DFT results

We ran DFT (LDA) on SnGe3Pb3C3 (No. 160) and found that its density of states within about 0.4 eV of the Fermi level is 0.386 states/eV per atom.

When the (001) facet of PdAg2 (No. 139) (d_slab = 11.8 Å) is calculated with DFT-HSE06, the density of states within about 0.2 eV of the Fermi level is 0.280 states/eV per atom.

When platinum incorporated on the indium sublattice (site 1 of 2) in cubic indium sesquioxide (on 1 of 16 sublattice sites) is calculated with DFT-PBEsol, the substitution energy is 3.31 eV.

When the (110) facet of titanium monotelluride (No. 62) (d_slab = 9.7 Å) is calculated with r2SCAN+rVV10 (remark: doubtful: it includes the strain energy of another functional's geometry), the surface energy is 1.28 J/m².

We ran DFT-r2SCAN on Ti3Ta2NbGeSi2 (Amm2) and found that its density of states within about 0.4 eV of the Fermi level is 0.737 states/eV per atom, its shear modulus (Hill average) is 93.52 GPa, its Young's modulus (Hill average) is 239.5 GPa, its energy of mixing from Ti3Nb3GeSi2 and Ti3Ta3GeSi2 in the P-62m structure is -0.118 meV/atom, its Poisson's ratio (Hill average) is 0.280 and its longitudinal speed of sound in a polycrystal is 6.031 km/s.

We ran r2SCAN+rVV10 on lead incorporated on the germanium sublattice in HfTaGe (No. 139) (on 1 of 10 sublattice sites) and found that its density of states within about 0.4 eV of the Fermi level is 0.420 states/eV per atom.

When Sn substituting for In in InGaPSb (P3m1) (11.1% Sn) is calculated with DFT-PBEsol, the density of states within about 0.4 eV of the Fermi level is 0.225 states/eV per atom.

When Lu4Se3S (Pm-3m) is calculated with DFT-PBEsol, the density of states within about 0.4 eV of the Fermi level is 0.458 states/eV per atom.

When Pd3In (Pm-3m) is calculated with AM05, the theoretical band gap is 0.00 eV.

We ran PBEsol+DMFT on a neutral nickel monovacancy (11-fold site) in FeNi5P (No. 123) (28 atoms/cell) and found that its largest lasting moment of a d shell in the paramagnet is 2.749 μB and its largest instantaneous moment of a d shell is 2.905 μB.

We ran DFT-HSE06 on the (100) surface of Sn2HgS3 (I4/mmm) (7.9 Å film) and found that its ionization energy is 5.25 eV.

We ran DFT-r2SCAN on the (001) facet of LaRhGe (No. 12) (d_slab = 5.2 Å) and found that its density of states within about 0.2 eV of the Fermi level is 0.764 states/eV per atom.

When neutral hydrogen in an interstitial position in ordered Sn0.5Ge0.5O (No. 129) (32-atom cell, μ_i = μ_i(pure element)) is calculated with PET-OMat-S (machine-learned potential) (remark: doubtful: it includes the strain energy of another functional's geometry), the formation energy is 0.58 eV.

When Sc2In2GaN5 (No. 12) is calculated with SevenNet-l3i5 (machine-learned potential), the shear modulus (Hill average) is 90.48 GPa, the Young's modulus (Hill average) is 233.4 GPa, the Poisson's ratio (Hill average) is 0.290, the longitudinal speed of sound in a polycrystal is 6.902 km/s, the transverse speed of sound in a polycrystal is 3.753 km/s and the elastic Debye temperature is 546.4 K.

When HfTa5N6 (P-3m1) is calculated with DFT-r2SCAN, the lattice constant a is 2.928 Å and the lattice constant c is 17.66 Å.

We ran DFT (LDA) on InGa2S4 (No. 6) and found that its density of states within about 0.4 eV of the Fermi level is 0.172 states/eV per atom.